DFT results

Crystal	Space group	System	Method	Remark	Result	measured
RhAsTe(010) surface	P2$_1$/c, no. 14	12.3-Å-thick slab	v2-sregTM	doubtful: the gap is so narrow that the bands may be crossed or inverted	calculated smallest valence-to-conduction band gap at the same k-point 0.181 eV	-
UOSe (uranium oxide selenide)	P4/nmm, no. 129	Cl incorporated on the Se sublattice (ClSe), 12.5% Cl substitution	DFT (r2SCAN)	-	total spin moment per cell 17 μB; highest spin moment of any atom 1.832 μB	-
Mg4STe3	Pmm2	Cl substituting for S, 1 in 4	DFT-PBEsol	-	calculated largest gap near E$_F$ 1.659 eV; calculated E$_{gap}$ (HOMO-LUMO) 0.000 eV	-
Mg5Pt2	C2/c	(001) surface, 3.7 Å film	r2SCAN+D3(BJ)+SOC	doubtful: it includes the strain energy of another functional's geometry	surface energy per unit area 1.28 J m⁻²	-
NbW5Mo2	C2/m	-	HSE12s	-	N(E) within ~0.4 eV of E$_F$ 0.355 states/eV per atom	-
ZnSnO$_2$	P$\bar{1}$, no. 2	-	hybrid DFT (HSE06)	-	calculated E$_{gap}$ 2.25 eV	-
NaScAg2Cl6	R3	Au substituting for Ag (site 2 of 2), 1 in 8	PET-OMat-S+D3(BJ) (machine-learned potential)	-	substitution energy E$_{sub}$ 1.13 eV	-
GaCsP(100) surface	Immm, no. 71	5.8-Å-thick slab	DFT (r2SCAN)	doubtful: the run may have ended in a false, metastable or unconverged electronic or spin state	workfunction 3.07 eV	-
AlNiRh$_2$	Fm$\bar{3}$m, no. 225	-	DFT-PBEsol	-	wavenumber of the lowest-lying optical phonon at the Brillouin zone centre (negative if imaginary) 161.7 cm⁻¹	-
InSc$_2$Se	R$\bar{3}$m, no. 166	Ge incorporated on the In sublattice (GeIn), 1 out of 7	hybrid DFT (HSE06)	-	N(E) within ~0.4 eV of E$_F$ 0.348 states/eV per atom	-
Pu2Ir3Rh3B4	P6/mmm	neutral Ir-on-Rh antisite, 24-atom cell	DFT-PBEsol	-	N(E) within ~0.4 eV of E$_F$ 1.059 states/eV per atom; spin polarization P close to the Fermi level 74.83 %; total spin moment per cell 20.84 μB; highest spin moment of any atom 4.819 μB	-
Al$_3$Ru$_6$Ta$_2$Ti	P$\bar{3}$m1, no. 164	-	r2SCAN+SOC	-	N(E) within ~0.4 eV of E$_F$ 0.496 states/eV per atom	-
AuZr$_2$Ge$_2$(100) surface	P4/mbm, no. 127	3.4-Å-thick slab	rev-vdW-DF2	doubtful: it includes the strain energy of another functional's geometry	surface energy per unit area 1.55 J m⁻²	-
Sn$_2$Rh$_3$Ca	P6mm, no. 183	Sr incorporated on the Ca sublattice (SrCa), 1 out of 6	r2SCAN+rVV10+SOC	-	substitution energy E$_{sub}$ 0.00 eV	-
Pd$_3$Ti$_3$Ge$_2$Si(10$\bar{1}$0) surface	P$\bar{6}$2m, no. 189	22.6-Å-thick slab	AM05	-	N(E) within ~0.2 eV of E$_F$ 0.681 states/eV per atom	-
Al$_3$GaAs$_4$	I$\bar{4}$2m, no. 121	-	PBEsol+D3(BJ)	-	calculated largest gap near E$_F$ 1.440 eV; calculated E$_{gap}$ (HOMO-LUMO) 1.440 eV	Ga0.25Al0.75As (alloy, F-43m): band gap 2.0 eV (300 K, indirect, Schottky barrier photoresponse)
Pt2SSe	P-4m2	-	DFT (r2SCAN)	-	a 3.580 Å; lattice constant c 6.278 Å	-
Ca3Ga4Al2	C2/m	-	DFT (r2SCAN)	-	volume 22.1 Å^3/atom	-
Rh$_2$Ti$_2$La(100) surface	I4/mmm, no. 139	8.5-Å-thick slab	hybrid DFT (HSE06)	doubtful: it includes the strain energy of another functional's geometry	surface energy per unit area 1.67 J m⁻²	-
Mg$_3$S$_2$Se(100) surface	Immm, no. 71	7.4-Å-thick slab	HSE12s	-	IP 5.85 eV	-
ZnCd$_3$STe$_3$	Amm2, no. 38	neutral Zn vacancy (VZn), vs. pure elements, 32 atoms/cell	DFT-PBEsol	-	E$_f$ 1.62 eV	-
YScAsTe	R3m	(11-20) surface, 6.0 Å film	r2SCAN+D3(BJ)-ATM	-	workfunction 3.46 eV	-
Co$_3$O$_4$ (tricobalt tetraoxide)	Fd$\bar{3}$m, no. 227	neutral Li interstitial (Li$_{i}$), 28-site supercell	PBEsol0	-	total spin moment per cell 1 μB; highest spin moment of any atom 2.511 μB	-
V$_4$MgS$_8$(001) surface	F$\bar{4}$3m, no. 216	9.7-Å-thick slab	DFT (r2SCAN)	-	total magnetic moment per atom 0.46 μB/atom	-
Ir$_3$Ba$_2$O$_9$	I23, no. 197	-	HSE03	-	N(E) within ~0.4 eV of E$_F$ 0.367 states/eV per atom	-
In$_2$WMoO$_8$	P$\bar{1}$, no. 2	-	DFT (r2SCAN)	doubtful: two programs disagree under PBEsol	highest spin moment of any atom 1.565 μB	-
PdCsBr$_3$(010) surface	C2/m, no. 12	5.4-Å-thick slab	hybrid DFT (HSE06)	-	electron affinity (EA) 4.13 eV	-
Ca$_2$SF$_2$	-	(11$\bar{2}$0) thin film, slab thickness of about 10 Å, indexed in the ordered cell, Ca atoms nearest the surface replaced with Zn	hybrid DFT (HSE06)	-	calculated smallest valence-to-conduction band gap at the same k-point 3.844 eV	-
AlGa$_2$CuSr	I$\bar{4}$m2, no. 119	Ge incorporated on the Ga sublattice (GeGa), 1 out of 10	DFT (r2SCAN)	-	substitution energy E$_{sub}$ -0.23 eV	-
HfTi$_3$CN$_3$	Pm$\bar{3}$m, no. 221	neutral N vacancy (VN), 32-site supercell	HISS	-	N(E) within ~0.4 eV of E$_F$ 0.292 states/eV per atom	-
Zn$_3$Ag$_3$Mg	-	(0001) thin film, slab thickness of about 9 Å, indexed in the ordered cell, Ag atoms nearest the surface replaced with Au	hybrid DFT (HSE06)	-	N(E) within ~0.2 eV of E$_F$ 0.324 states/eV per atom	-
Fe$_2$Ge$_3$	P$\bar{4}$c2, no. 116	Si incorporated on the Ge sublattice (SiGe) (5-fold site), 1 out of 24	hybrid DFT (HSE06)	-	substitution energy E$_{sub}$ -0.47 eV	-